DFT results

Q: What does DD-PBE0 on HSE06 geometries give for a Tc atom occupying a Zn lattice site in ZnO (zinc oxide) (charge +1, spin 2, about Cs symmetry, nucleus: Zn with 4 O at 1.95 to 1.96 Å, 3.41 Å from the atom with the most spin, mean of 2 alike) (remark: the isotropic part lacks core polarization)?
A: The isotropic part of the zinc-67 hyperfine coupling is 2.95 MHz and the b(⁶⁷Zn) (hyperfine convention A∥ = a + 2b) is 0.25 MHz.